First-principles data

formula  system  functional  remark  result
scission of surface-bound Mo(CH3)Cl3 into surface-bound MoCl3 and CH3 on Mo(110)  -  r²SCAN+rVV10//rev-vdW-DF2  this method puts whole depositions too far uphill; a bond is so stretched that an adsorbate may be little more than its pieces  reaction energy (each species adsorbed separately) 0.16 eV
Si(100)-(2×1), with one H on each dimer atom  reaction Si-H* + SiH2(NEt2)2 → Si-SiH2(NEt2)* + HNEt2 (ligand exchange on a hydrogen-ended surface), 1.18 nm² cell  r²SCAN+rVV10  not checked against measurements; the by-product is still bonded  reaction energy (from the separated reactants to the adsorbed products, before desorption) 0.10 eV; desorption energy of the gaseous product 0.02 eV
bare (0001) face of ruthenium  reaction AlEt3 → AlEt2* + Et* (AlEt3 = triethylaluminium) at a full inhibitor layer of (dimethylamino)trimethylsilane (bound by SiMe3(NMe2) → SiC5H14N* + ½ H2; 1.9 per nm²), less one molecule per cell,, slab cell with a surface area of 1.57 nm²  optB88-vdW//r²SCAN+rVV10  not checked against measurements; other bonds change too  reaction energy (from the separated reactants to the adsorbed products) -2.34 eV
scission of surface-bound Al(CH3)3F into surface-bound Al(CH3)2F and CH3 on Rh(111)  -  RPBE//rev-vdW-DF2  this method puts whole depositions too far uphill; a bond is so stretched that an adsorbate may be little more than its pieces; a pose with a barely broken bond is lower  reaction energy (each species adsorbed separately) -0.81 eV
amorphous SiO2 surface with an OH density of 4.1 nm⁻²  reaction [C2H3O2]* + CoCp2 → C5H5* + [C2H3O2]Co(C5H5) (CoCp2 = bis(cyclopentadienyl)cobalt) at a full inhibitor layer of acetic acid (bound by AcOH + OH* → C2H3O2* + H2O; 3.4 per nm²), less one molecule per cell,, slab cell with a surface area of 1.45 nm²  HSE06-D3(BJ)//r²SCAN+rVV10  not checked against measurements; one patch of a glass that a learned potential made; the slab has a lower form  reaction energy (from the separated reactants to the separated products) 1.34 eV
amorphous HfO2 with 6.7 OH per nm²  reaction O-H* + MoCl5 → O-MoCl4* + HCl at a full inhibitor layer of 3-hexyne (bound by hexyne + H* → C6H11*; 2.5 per nm²), 1.19 nm² cell  HSE06-D3(BJ)//r²SCAN+rVV10  not checked against measurements; one patch of a glass that a learned potential made  reaction energy (from the separated reactants to the separated products) -0.34 eV
loss of one H atom from adsorbed Ti(NH)Br2 to the N/Ti-terminated TiN(100) surface, leaving TiNBr2* and H*  -  RPBE//rev-vdW-DF2  this method puts whole depositions too far uphill  reaction energy (each species adsorbed separately) 0.69 eV
otherwise Cl-passivated Si(001)-(2 × 1) surface  reaction CH3* + H* → CH4(g) (recombinative desorption) at the two atoms of one dimer (Ge-CH3 and Ge-H), lateral cell size 2.36 nm²  HSE06-D3(BJ)//r²SCAN+rVV10  not checked against measurements  reaction energy (to the separated products) 1.30 eV; reaction energy (to the adsorbed products, before desorption) 1.03 eV; desorption energy of the gaseous product 0.28 eV
CH2CHCH(CH2)O* + O* → CH2CH(O)CHCH* + OH* step on the (111) surface of Ir  -  rev-vdW-DF2  not checked against measurements  reaction energy (each species adsorbed separately) 0.34 eV
the reaction SiCl3* → SiCl2* + Cl* on Si-terminated C54-TiSi2(111)  -  optB88-vdW//rev-vdW-DF2  not checked against measurements  reaction energy (each species adsorbed separately) 0.14 eV
IrF* → Ir* + F* on the Si-terminated IrSi(011) surface (b < a < c setting)  -  r²SCAN+rVV10//rev-vdW-DF2  this method puts whole depositions too far uphill  reaction energy (each species adsorbed separately) -1.17 eV
H abstraction from adsorbed AlH3(N(CH3)3), giving AlH2(N(CH3)3)* + H*, on W(110)  -  optB88-vdW//rev-vdW-DF2  this method puts whole depositions too far uphill  reaction energy (each species adsorbed separately) -0.09 eV
H atom transfer from adsorbed CH2 to the Al-terminated RuAl(100) surface, leaving CH*  -  r²SCAN+rVV10//rev-vdW-DF2  not checked against measurements  reaction energy (each species adsorbed separately) 0.58 eV
Au(111) with 0.9 Br per nm² on its terrace  etch step *AuBr + *Br → AuBr2(g) (the Au is an adatom, and takes Br from the terrace), 1.16 nm² cell  rev-vdW-DF2//r²SCAN+rVV10  not checked against measurements  reaction energy (to the adsorbed products, before desorption) -0.36 eV
H atom transfer from adsorbed PH2 to the Si-terminated NiSi2(111) surface, leaving PH*  -  rev-vdW-DF2  not checked against measurements  reaction energy (each species adsorbed separately) -0.15 eV
reaction Ni(cyclo[C(CHCH3)CHCHCHCH])(EtCp)* → Ni(EtCp)* + cyclo[C(CHCH3)CHCHCHCH]* on Al/Ni-terminated NiAl(110)  -  r²SCAN+rVV10//rev-vdW-DF2  this method puts whole depositions too far uphill  reaction energy (each species adsorbed separately) -1.12 eV